Simulation summary

formula	symmetry	system	method	largest lasting moment of a d shell in the paramagnet [μB]	largest instantaneous moment of a d shell [μB]
ZrMnSc2O6	R3	cell parameters taken from Sc2MnTiO6	PBEsol+DMFT	4.799	4.819